First-principles data

formula, symmetry, system, functional, remark, result, experimental value
CuGa3P2S2, Pm, "temperature: 300, grain: 20", Boltzmann equation in r2SCAN, -, "average lattice thermal conductivity at 300 K from the Boltzmann transport equation with r2SCAN 12.66 W/(m·K); lattice thermal conductivity along the least conductive direction at 300 K (BTE, r2SCAN) 11.77 W/(m·K); max-to-min anisotropy ratio of the phonon thermal conductivity at 300 K from r²SCAN BTE calculations 1.18; mean fractional phonon linewidth at T = 300 K from r²SCAN Boltzmann transport calculations 1.69 %; off-diagonal fraction κ_OD/κ_L at 300 K (BTE, r2SCAN) 0.86 %; direction-averaged κ_L (r2SCAN, 300 K, 20 nm grains) 2.84 W/(m·K)", -
Mo2KO4, "P-1, triclinic", temperature: 300, Boltzmann equation in r2SCAN, -, "average lattice thermal conductivity at 300 K from the Boltzmann transport equation with r2SCAN 6.57 W/(m·K); lattice thermal conductivity along the least conductive direction at 300 K (BTE, r2SCAN) 2.57 W/(m·K); max-to-min anisotropy ratio of the phonon thermal conductivity at 300 K from r²SCAN BTE calculations 3.55; mean fractional phonon linewidth at T = 300 K from r²SCAN Boltzmann transport calculations 1.51 %; off-diagonal fraction κ_OD/κ_L at 300 K (BTE, r2SCAN) 4.44 %", -
ZnSi2PN5, "Cmc2_1, orthorhombic", "temperature: 300, grain: 20", Boltzmann equation in r2SCAN, -, "average lattice thermal conductivity at 300 K from the Boltzmann transport equation with r2SCAN 44.04 W/(m·K); mean fractional phonon linewidth at T = 300 K from r²SCAN Boltzmann transport calculations 0.50 %; off-diagonal fraction κ_OD/κ_L at 300 K (BTE, r2SCAN) 0.52 %; direction-averaged κ_L (r2SCAN, 300 K, 20 nm grains) 10.4 W/(m·K)", -
ReSeS, "P-1, triclinic", temperature: 300, Boltzmann equation in r2SCAN+rVV10, -, "average lattice thermal conductivity at 300 K from the Boltzmann transport equation with r2SCAN 28.49 W/(m·K); lattice thermal conductivity along the least conductive direction at 300 K (BTE, r2SCAN) 1.29 W/(m·K); ratio of the largest to the smallest principal lattice thermal conductivity at 300 K in r2SCAN with van der Waals interactions 36.1; average frequency-normalised phonon broadening at 300 K from r2SCAN including dispersion interactions 0.3 %; off-diagonal fraction κ_OD/κ_L at 300 K (BTE, r2SCAN) 0.00 %", -
ZnBPO, "R3m, rhombohedral", "temperature: 300, grain: 20", Boltzmann equation in r2SCAN, -, "average lattice thermal conductivity at 300 K from the Boltzmann transport equation with r2SCAN 28.70 W/(m·K); lattice thermal conductivity along the least conductive direction at 300 K (BTE, r2SCAN) 26.65 W/(m·K); max-to-min anisotropy ratio of the phonon thermal conductivity at 300 K from r²SCAN BTE calculations 1.12; mean fractional phonon linewidth at T = 300 K from r²SCAN Boltzmann transport calculations 1.06 %; off-diagonal fraction κ_OD/κ_L at 300 K (BTE, r2SCAN) 0.57 %; direction-averaged κ_L (r2SCAN, 300 K, 20 nm grains) 7.4 W/(m·K)", -
TaCs3Te4, "Pnma, orthorhombic", temperature: 300, Boltzmann equation in r2SCAN+rVV10, -, "average lattice thermal conductivity at 300 K from the Boltzmann transport equation with r2SCAN 0.17 W/(m·K); lattice thermal conductivity along the least conductive direction at 300 K (BTE, r2SCAN) 0.16 W/(m·K); max-to-min anisotropy ratio of the phonon thermal conductivity at 300 K from r²SCAN BTE calculations 1.10; average frequency-normalised phonon broadening at 300 K from r2SCAN including dispersion interactions 6.8 %; off-diagonal share of the phonon thermal conductivity at 300 K (r2SCAN including dispersion interactions) 60 %", -
CaSn4Te5, I4/m, temperature: 300, Boltzmann equation in r2SCAN+rVV10, -, "average lattice thermal conductivity at 300 K from the Boltzmann transport equation with r2SCAN 1.38 W/(m·K); lattice thermal conductivity along the least conductive direction at 300 K (BTE, r2SCAN) 1.18 W/(m·K); max-to-min anisotropy ratio of the phonon thermal conductivity at 300 K from r²SCAN BTE calculations 1.51; mean fractional phonon linewidth at T = 300 K from r²SCAN Boltzmann transport calculations 5.33 %; off-diagonal fraction κ_OD/κ_L at 300 K (BTE, r2SCAN) 24.22 %", -
Al2KGeAs, "P3m1, trigonal", temperature: 300, Boltzmann equation in r2SCAN+rVV10, -, "average lattice thermal conductivity at 300 K from the Boltzmann transport equation with r2SCAN 6.52 W/(m·K); κ_lat along the lowest-conductivity axis (T = 300 K, r2SCAN+rVV10) 2.64 W/(m·K); ratio of the largest to the smallest principal lattice thermal conductivity at 300 K in r2SCAN with van der Waals interactions 3.2; average frequency-normalised phonon broadening at 300 K from r2SCAN including dispersion interactions 1.3 %; off-diagonal fraction κ_OD/κ_L at 300 K (BTE, r2SCAN) 1.21 %", -
half-Heusler RuZrTe, -, temperature: 300, Boltzmann equation in r2SCAN, -, "average lattice thermal conductivity at 300 K from the Boltzmann transport equation with r2SCAN 18.35 W/(m·K); lattice thermal conductivity along the least conductive direction at 300 K (BTE, r2SCAN) 18.35 W/(m·K); max-to-min anisotropy ratio of the phonon thermal conductivity at 300 K from r²SCAN BTE calculations 1.00; mean fractional phonon linewidth at T = 300 K from r²SCAN Boltzmann transport calculations 0.34 %; off-diagonal fraction κ_OD/κ_L at 300 K (BTE, r2SCAN) 0.50 %", -
Al4ZnP4S, "R3m, rhombohedral", "temperature: 300, grain: 20", Boltzmann equation in r2SCAN, -, "average lattice thermal conductivity at 300 K from the Boltzmann transport equation with r2SCAN 23.85 W/(m·K); lattice thermal conductivity along the least conductive direction at 300 K (BTE, r2SCAN) 13.14 W/(m·K); max-to-min anisotropy ratio of the phonon thermal conductivity at 300 K from r²SCAN BTE calculations 2.22; mean fractional phonon linewidth at T = 300 K from r²SCAN Boltzmann transport calculations 0.60 %; off-diagonal fraction κ_OD/κ_L at 300 K (BTE, r2SCAN) 0.67 %; direction-averaged κ_L (r2SCAN, 300 K, 20 nm grains) 6.1 W/(m·K)", -
MgSi11C11, "P3m1, trigonal", temperature: 300, Boltzmann equation in r2SCAN, -, "average lattice thermal conductivity at 300 K from the Boltzmann transport equation with r2SCAN 113.56 W/(m·K); lattice thermal conductivity along the least conductive direction at 300 K (BTE, r2SCAN) 53.14 W/(m·K); max-to-min anisotropy ratio of the phonon thermal conductivity at 300 K from r²SCAN BTE calculations 2.71; mean fractional phonon linewidth at T = 300 K from r²SCAN Boltzmann transport calculations 0.21 %; off-diagonal fraction κ_OD/κ_L at 300 K (BTE, r2SCAN) 0.30 %", -
SnMg2S4, "P2/m, monoclinic", temperature: 300, Boltzmann equation in r2SCAN+rVV10, -, "average lattice thermal conductivity at 300 K from the Boltzmann transport equation with r2SCAN 2.56 W/(m·K); κ_lat along the lowest-conductivity axis (T = 300 K, r2SCAN+rVV10) 1.37 W/(m·K); ratio of the largest to the smallest principal lattice thermal conductivity at 300 K in r2SCAN with van der Waals interactions 3; average frequency-normalised phonon broadening at 300 K from r2SCAN including dispersion interactions 2.6 %; off-diagonal fraction κ_OD/κ_L at 300 K (BTE, r2SCAN) 16.92 %", -
Al2MgGeN4, "Pmn2_1, orthorhombic", temperature: 300, Boltzmann equation in r2SCAN+rVV10, -, "average lattice thermal conductivity at 300 K from the Boltzmann transport equation with r2SCAN 90.10 W/(m·K); κ_lat along the lowest-conductivity axis (T = 300 K, r2SCAN+rVV10) 84.8 W/(m·K); max-to-min anisotropy ratio of the phonon thermal conductivity at 300 K from r²SCAN BTE calculations 1.10; mean fractional phonon linewidth at T = 300 K from r²SCAN Boltzmann transport calculations 0.29 %; off-diagonal fraction κ_OD/κ_L at 300 K (BTE, r2SCAN) 0.23 %", -
BeGeN2, "I-42d, tetragonal", temperature: 300, Boltzmann equation in r2SCAN, -, "average lattice thermal conductivity at 300 K from the Boltzmann transport equation with r2SCAN 78.89 W/(m·K); lattice thermal conductivity along the least conductive direction at 300 K (BTE, r2SCAN) 74.20 W/(m·K); max-to-min anisotropy ratio of the phonon thermal conductivity at 300 K from r²SCAN BTE calculations 1.19; mean fractional phonon linewidth at T = 300 K from r²SCAN Boltzmann transport calculations 0.22 %; off-diagonal fraction κ_OD/κ_L at 300 K (BTE, r2SCAN) 0.39 %", -
V2CdMg2O8, "P2_1/c, monoclinic", temperature: 300, Boltzmann equation in r2SCAN, -, "average lattice thermal conductivity at 300 K from the Boltzmann transport equation with r2SCAN 1.29 W/(m·K); lattice thermal conductivity along the least conductive direction at 300 K (BTE, r2SCAN) 1.17 W/(m·K); max-to-min anisotropy ratio of the phonon thermal conductivity at 300 K from r²SCAN BTE calculations 1.32; mean fractional phonon linewidth at T = 300 K from r²SCAN Boltzmann transport calculations 6.02 %; off-diagonal fraction κ_OD/κ_L at 300 K (BTE, r2SCAN) 64.12 %", -
Nb3CuO8, "P-1, triclinic", temperature: 300, Boltzmann equation in r2SCAN, -, "average lattice thermal conductivity at 300 K from the Boltzmann transport equation with r2SCAN 5.70 W/(m·K); r2SCAN phonon thermal conductivity κ_ph in the direction of poorest heat conduction at 300 K 2.63 W/(m·K); κ_L,max/κ_L,min (r2SCAN, 300 K) 3; off-diagonal fraction κ_OD/κ_L at 300 K (BTE, r2SCAN) 10.30 %", -
Re4TlRb3Se10, "R3, rhombohedral", temperature: 300, Boltzmann equation in r2SCAN+rVV10, -, "average lattice thermal conductivity at 300 K from the Boltzmann transport equation with r2SCAN 0.32 W/(m·K); lattice thermal conductivity along the least conductive direction at 300 K (BTE, r2SCAN) 0.32 W/(m·K); max-to-min anisotropy ratio of the phonon thermal conductivity at 300 K from r²SCAN BTE calculations 1.02; average frequency-normalised phonon broadening at 300 K from r2SCAN including dispersion interactions 3.6 %; off-diagonal share of the phonon thermal conductivity at 300 K (r2SCAN including dispersion interactions) 50 %", -
ordered Tl2Cd0.75Zn2.25Te4, "P2, monoclinic", temperature: 300, Boltzmann equation in r2SCAN, -, "average lattice thermal conductivity at 300 K from the Boltzmann transport equation with r2SCAN 0.41 W/(m·K); lattice thermal conductivity along the least conductive direction at 300 K (BTE, r2SCAN) 0.38 W/(m·K); max-to-min anisotropy ratio of the phonon thermal conductivity at 300 K from r²SCAN BTE calculations 1.14; mode-averaged phonon linewidth normalized by frequency at 300 K with the r2SCAN meta-GGA 5.8 %; r2SCAN coherence fraction κ_C/(κ_P + κ_C) at 300 K 41 %", -
CuNaSb2, "Pna2_1, orthorhombic", temperature: 300, Boltzmann equation in r2SCAN, -, "average lattice thermal conductivity at 300 K from the Boltzmann transport equation with r2SCAN 1.01 W/(m·K); lattice thermal conductivity along the least conductive direction at 300 K (BTE, r2SCAN) 0.79 W/(m·K); max-to-min anisotropy ratio of the phonon thermal conductivity at 300 K from r²SCAN BTE calculations 1.52; mean fractional phonon linewidth at T = 300 K from r²SCAN Boltzmann transport calculations 3.28 %; off-diagonal fraction κ_OD/κ_L at 300 K (BTE, r2SCAN) 14.36 %", -
WZnN2, "P6_3mc, hexagonal", temperature: 300, Boltzmann equation in r2SCAN, without scattering by electrons, "average lattice thermal conductivity at 300 K from the Boltzmann transport equation with r2SCAN 25.45 W/(m·K); r2SCAN phonon thermal conductivity κ_ph in the direction of poorest heat conduction at 300 K 12.1 W/(m·K); κ_L,max/κ_L,min (r2SCAN, 300 K) 2.7", -
Co3YO6, "C2/m, monoclinic", temperature: 300, Boltzmann equation in r2SCAN, -, "average lattice thermal conductivity at 300 K from the Boltzmann transport equation with r2SCAN 31.37 W/(m·K); r2SCAN phonon thermal conductivity κ_ph in the direction of poorest heat conduction at 300 K 14.83 W/(m·K); κ_L,max/κ_L,min (r2SCAN, 300 K) 3; mode-averaged phonon linewidth normalized by frequency at 300 K with the r2SCAN meta-GGA 0.5 %; off-diagonal fraction κ_OD/κ_L at 300 K (BTE, r2SCAN) 0.86 %", -
chalcopyrite CdGeAs2, -, "temperature: 300, grain: 50", Boltzmann equation in r2SCAN, -, "average lattice thermal conductivity at 300 K from the Boltzmann transport equation with r2SCAN 7.33 W/(m·K); lattice thermal conductivity along the least conductive direction at 300 K (BTE, r2SCAN) 7.28 W/(m·K); max-to-min anisotropy ratio of the phonon thermal conductivity at 300 K from r²SCAN BTE calculations 1.02; mean fractional phonon linewidth at T = 300 K from r²SCAN Boltzmann transport calculations 1.30 %; off-diagonal fraction κ_OD/κ_L at 300 K (BTE, r2SCAN) 1.63 %; direction-averaged κ_L (r2SCAN, 300 K, 50 nm grains) 2.3 W/(m·K)", thermal conductivity = 4.8 W/(m K)
SnPbGeTe3, "Cm, monoclinic", temperature: 300, Boltzmann equation in r2SCAN, -, "average lattice thermal conductivity at 300 K from the Boltzmann transport equation with r2SCAN 0.83 W/(m·K); lattice thermal conductivity along the least conductive direction at 300 K (BTE, r2SCAN) 0.59 W/(m·K); max-to-min anisotropy ratio of the phonon thermal conductivity at 300 K from r²SCAN BTE calculations 1.63; mean fractional phonon linewidth at T = 300 K from r²SCAN Boltzmann transport calculations 4.57 %; off-diagonal fraction κ_OD/κ_L at 300 K (BTE, r2SCAN) 17.27 %", -
Ag2ZnSnTe4, I-4, temperature: 300, Boltzmann equation in r2SCAN, -, "average lattice thermal conductivity at 300 K from the Boltzmann transport equation with r2SCAN 1.68 W/(m·K); lattice thermal conductivity along the least conductive direction at 300 K (BTE, r2SCAN) 1.65 W/(m·K); max-to-min anisotropy ratio of the phonon thermal conductivity at 300 K from r²SCAN BTE calculations 1.07; mean fractional phonon linewidth at T = 300 K from r²SCAN Boltzmann transport calculations 3.83 %; off-diagonal fraction κ_OD/κ_L at 300 K (BTE, r2SCAN) 4.62 %", -